Computed values

Formula; Method; CBO (second layer relative to the first layer) [eV]; VBO (first layer relative to the second layer) [eV]; Calculated band gap of the first layer [eV]; Calculated band gap of the second layer [eV]
AlSb/Al0.0625Ga0.9375Sb on AlSb(001); HSE06 with spin–orbit coupling; -0.541; -0.475; 1.543; 0.527